| Crystal | Symmetry | System | Method | Remark | Result |
|---|---|---|---|---|---|
| AgP₁₅ | No. 2 | phosphorus-site oxygen, 2i position, fractional coordinates 0.37, 0.55, 0.63 | DFT-HSE06 | - | transition level above valence band (+1/-1) 1.29 eV; transition level below conduction band (+1/-1) 0.36 eV |
| ZnBeSi₂N₄ | No. 82 | zinc-site lithium | DFT-HSE06 | further charges may be stable | transition level above valence band (0/-1) 0.77 eV; transition level below conduction band (0/-1) 4.02 eV |